Computed values

Q: What does PET-OMAD-S (machine-learned potential) give for the (100) surface of NiCu2Al [I4/mmm] (3.5 Å film)?
A: The surface energy per unit area is 2.0 J/m².

Task: estimate the GAM result for orthorhombic LiNaTe (010) [Pnma] (9.1 Å film).
Answer: electron affinity 2.7 eV

Q: What does LDA give for a neutral Bi interstitial in trigonal Bi2SbSe3 [P-3m1] (36-atom cell)?
A: The computed energy gap between occupied and unoccupied states is 0.000 eV.

Q: What does r2SCAN give for Ba2SrCaTe4 [P2/m]?
A: The computed energy band gap is 1.9 eV.

Task: estimate the r²SCAN+rVV10 result for orthorhombic Al2PdFe2B2 [Cmmm] (remark: doubtful: it includes the strain energy of another functional's geometry).
Answer: E_f -0.5 eV per atom

Task: estimate the vdW-DF2 result for tetragonal SnCu4Au4 (001) [I4/m] (8.7 Å film) (remark: doubtful).
Answer: DOS near EF (about ±0.2 eV) 0.358 states/eV per atom

Task: estimate the PBEsol result for monoclinic Cu4CoPt2 [C2/m].
Answer: atomic volume 13 A^3/atom

Q: What does PBEsol+SOC give for tetragonal PdPtCoV [I-4m2] (remark: doubtful)?
A: The DOS near EF (about ±0.2 eV) is 1.004 states/eV per atom, the maximum site-projected spin moment is 1.027 μB and the maximum magnitude of the site-projected orbital moment is 0.041 μB.